Relaxed structures from a DFT study of the aqueous cleavage of the Al-N bond of AlF2(H2O)-NHAl(OH)2(H2O) (a cluster model of AlN) by HF with H3O⁺; 3 further explicit waters, its parts already together

They can include metastable forms and fragments. Learned potentials proposed many of the starting structures.

The reactants' complex (2 Al, 3 F, 17 H, 1 N and 8 O atoms, charge +1, singlet), relaxed in B3LYP-D4 in a continuum of water:
31
pbc="F F F"
O 0.071 -0.157 2.918
Al 0.183 -1.021 1.418
O 0.823 -2.666 1.465
O -1.511 -1.177 0.682
N 1.135 0.004 0.172
Al 0.241 1.298 -1.066
O -0.189 -0.14 -2.338
F -1.393 1.127 -0.36
F 1.71 1.654 -1.958
F 0.83 -4.01 -0.509
O -0.66 2.559 -2.356
O -1.167 -2.526 -1.532
O -0.16 2.5 2.614
O 0.553 2.795 0.132
H -0.454 -0.514 3.648
H 0.718 -3.203 2.265
H -1.536 -1.795 -0.112
H -1.734 -0.279 0.298
H 1.861 0.533 0.668
H 0.488 -0.311 -3.012
H -0.55 -1.024 -2.061
H 0.845 -3.447 0.372
H -0.101 3.254 -2.741
H 1.665 -0.633 -0.434
H -1.474 2.994 -2.054
H -0.468 -3.184 -1.309
H -1.837 -2.99 -2.058
H -0.068 1.526 2.799
H 0.435 2.943 3.238
H 1.442 3.181 0.1
H 0.299 2.708 1.111

The products' complex (2 Al, 3 F, 17 H, 1 N and 8 O atoms, charge +1, singlet), relaxed in B3LYP-D4 in a continuum of water:
31
pbc="F F F"
O -0.645 0.002 1.479
Al -0.67 1.661 0.781
O -0.868 1.531 -0.963
O -1.876 2.686 1.469
N 1.125 2.251 1.147
Al 2 -0.967 -1.254
O 0.362 -1.872 -1.132
F 2.574 0.395 -0.347
F 2.947 -1.468 -2.589
F 2.613 -2.122 -0.056
O -1.971 -0.853 -1.625
O 1.373 -1.408 2.224
O -2.55 -1.644 0.922
O 1.03 0.33 -2.345
H 0.185 -0.523 1.76
H -1.218 2.302 -1.434
H -3.415 -1.376 1.27
H -1.905 2.822 2.425
H 1.295 3.212 0.83
H -0.551 -1.52 -1.389
H 0.258 -2.595 -0.493
H 1.8 1.64 0.652
H -2.365 -0.914 -2.508
H -1.725 0.097 -1.478
H 1.905 -1.709 1.45
H 1.99 -0.917 2.788
H -1.411 -0.65 1.317
H -2.581 -1.456 -0.045
H 1.365 2.225 2.145
H 0.607 -0.009 -3.151
H 0.321 0.85 -1.852

An intermediate (2 Al, 3 F, 17 H, 1 N and 8 O atoms, charge +1, singlet), relaxed in B3LYP-D4 in a continuum of water:
31
pbc="F F F"
O 1.534 2.389 0.296
Al 0.109 1.356 -0.14
O -1.282 2.239 -0.664
O -0.18 0.518 1.437
N 0.591 0.104 -1.459
Al 0.23 -1.804 -1.282
O -1.498 -1.406 -2.211
F 0.65 -2.806 -2.615
F -0.69 -2.57 -0.013
F 1.769 -2.026 -0.398
O -2.288 -0.916 1.377
O -3.129 0.292 -0.967
O 1.917 -0.941 1.974
O 3.34 1.344 1.662
H 3.486 1.793 2.51
H -1.604 2.982 -0.134
H -1.054 -0.036 1.491
H 1.608 0.173 -1.58
H -2.001 -2.187 -2.49
H -2.158 -0.792 -1.771
H -3.977 0.532 -1.37
H 0.195 0.427 -2.35
H 1.975 -1.581 2.7
H -1.839 -1.676 0.944
H -2.781 -0.493 0.637
H -2.585 1.122 -0.916
H 0.574 -0.065 1.774
H 1.928 -1.458 1.126
H 2.32 1.995 0.887
H 2.936 0.466 1.884
H 1.905 3.024 -0.34

An intermediate (2 Al, 3 F, 17 H, 1 N and 8 O atoms, charge +1, singlet), relaxed in B3LYP-D4 in a continuum of water:
31
pbc="F F F"
O -2.331 0.457 0.598
Al -0.562 0.29 0.953
O 1.332 0.223 1.421
O -0.418 -1.464 0.151
N -0.1 1.372 -0.633
Al -0.446 0.648 -2.377
O -2.371 1.004 -1.907
F -0.842 -1.062 -2.425
F -0.68 1.561 -3.818
F 1.295 0.345 -2.68
O 1.884 -2.751 0.267
O -0.826 -0.732 2.646
O -0.61 1.863 2.164
O 2.843 -0.351 -0.666
H -2.531 0.744 -0.931
H 1.581 -0.365 2.152
H 0.439 -1.983 0.229
H 0.876 1.674 -0.587
H -0.638 2.239 -0.527
H -3.044 0.558 -2.445
H -1.351 2.481 2.051
H 3.74 0.001 -0.771
H 0.194 2.398 2.276
H 2.415 -2.035 -0.15
H 1.929 -3.5 -0.346
H -1.242 -0.275 3.395
H -0.673 -1.507 -0.801
H -2.931 -0.197 0.979
H -1.243 -1.607 2.583
H 1.978 0.048 0.671
H 2.332 -0.08 -1.472

The products' complex (2 Al, 3 F, 17 H, 1 N and 8 O atoms, charge +1, singlet), relaxed in B3LYP-D4 in a continuum of water:
31
pbc="F F F"
O 0.918 -0.621 1.732
Al -0.459 0.554 0.98
O 0.896 1.131 -0.281
O -1.639 -0.124 2.432
N 0.157 1.977 2.258
Al 2.117 -2.201 -1.404
O 1.154 -2.592 0.013
F 1.153 -2.1 -2.811
F 3.393 -3.283 -1.665
F 2.723 -0.619 -1.129
O -1.172 -0.552 -2.702
O -0.739 2.132 -2.149
O -1.709 1.637 0.251
O -0.991 -0.961 -0.1
H 1.124 -1.455 1.213
H 1.601 0.508 -0.574
H -1.867 -1.07 2.419
H -2.474 0.354 2.575
H -0.544 2.204 2.969
H 0.52 1.556 -1.095
H 1.075 -3.512 0.305
H 0.346 2.85 1.756
H -0.336 -1.013 -2.916
H -0.974 0.408 -2.752
H -1.275 2.098 -1.302
H -0.781 3.039 -2.484
H 0.871 -0.862 2.671
H -2.601 1.27 0.192
H 1.017 1.746 2.763
H -1.145 -0.772 -1.077
H -0.36 -1.725 -0.087

The products' complex (2 Al, 3 F, 17 H, 1 N and 8 O atoms, charge +1, singlet), relaxed in B3LYP-D4 in a continuum of water:
31
pbc="F F F"
O -0.961 0.046 -3.277
Al -0.986 0.651 -1.575
O -0.983 1.35 0.127
O 0.582 0.695 1.947
N -2.992 0.939 -1.739
Al 1.144 -1.13 2.09
O 2.963 -0.52 2.66
F 0.786 -1.26 3.802
F 1.849 -1.145 0.442
F -0.464 -1.667 1.523
O -0.589 2.508 -2.247
O 1.817 -3.013 2.202
O 0.978 0.42 -1.401
O -1.255 -1.148 -0.858
H -3.34 0.613 -2.645
H 3.51 -0.023 2.03
H 1.319 -0.179 -0.678
H -3.274 1.921 -1.659
H 3.049 -0.078 3.521
H 1.262 1.381 2.016
H 1.39 -3.595 2.852
H -3.522 0.43 -1.026
H -0.944 -1.371 0.067
H -0.849 3.267 -1.7
H -0.826 2.72 -3.165
H 1.875 -3.519 1.374
H -0.079 0.978 1.167
H 1.485 1.245 -1.337
H -0.091 -0.221 -3.597
H -1.831 1.593 0.521
H -1.021 -1.888 -1.438

The reactants' complex (2 Al, 3 F, 17 H, 1 N and 8 O atoms, charge +1, singlet), relaxed in B3LYP-D4 in a continuum of water:
31
pbc="F F F"
O 0.843 0.935 1.461
Al 0.879 0.022 -0.248
O 1.127 -0.773 -1.936
O 0.989 -1.679 0.638
N -1.083 -0.085 -0.443
Al -2.256 0.124 1.015
O -0.361 -3.587 -0.441
F -3.863 0.311 0.489
F -2.163 -1.257 2.007
F -0.434 -2.398 -2.719
O 2.847 0.101 -0.112
O -0.782 3.417 -0.026
O 0.973 1.782 -1.022
O -1.633 1.565 1.822
H 1.329 0.564 2.214
H 2.026 -1.033 -2.184
H 0.451 -2.46 0.252
H 0.875 -1.706 1.601
H -1.355 0.597 -1.16
H -1.254 -3.64 -0.067
H -0.474 -3.201 -1.359
H 0.435 -1.51 -2.326
H 3.297 -0.551 0.451
H -1.288 -0.993 -0.878
H 3.264 0.962 0.063
H -0.414 4.201 0.41
H -1.159 2.86 0.7
H 0.33 2.481 -0.658
H 0.921 1.819 -1.99
H -0.055 1.256 1.79
H -2.011 1.876 2.657
